Calculations on Pb$_2$Zn$_2$S$_3$Te in Pm, No. 6 (on the lattice of Pb2Cd2S3Te) with HSE06 yield a calculated minimum direct energy gap of 2.128 eV.
With HSE06, we obtain for InCu in P6$_3$/mmc, No. 194 (at 10 GPa) a density of states within about 0.2 eV of the Fermi energy of 0.356 states/eV per atom and a mean magnitude of the group velocity on the Fermi surface of 12.56 10⁵ m/s.
With PBEsol, we obtain for K$_2$BaSrI$_6$ in C2/m, No. 12 an average ε$_∞$ of 3.479 and a direction-averaged n(0) of 1.865.
With PBEsol, we obtain for Nb$_3$CrC$_4$ in Pm$\bar{3}$m, No. 221 (-2% biaxial strain in the (001) plane) a lowest optical phonon frequency at Γ (imaginary shown as negative) of 161.8 cm⁻¹.
Calculations on LaScS$_2$ in R$\bar{3}$m, No. 166 (on the lattice of LaYS2) with PBEsol (remark: without LO-TO splitting) yield a top zone-centre optical mode of 260 cm⁻¹.
Calculations on MgRh2 in Fd-3m with HSE06 yield a calculated bandgap energy of 0.00 eV.
With rev-vdW-DF2, we obtain for CsLiSe in P4/nmm a bulk elastic modulus of 22 GPa.
Calculations on 33R-SiC with PBEsol yield a lowest optical phonon frequency at Γ (imaginary shown as negative) of 81.95 cm⁻¹, an average ε$_∞$ of 7.184, a direction-averaged n(0) of 2.680 and an optical anisotropy Δn (n$_e$ − n$_o$) of 0.050. As measured, SiC (phase not stated) has a refractive index of 2.65 (visible) and a size of the birefringence of 0.043 (single crystal, at 589 nm). As measured, SiC (α) has an electronic permittivity of 6.7 (from n squared).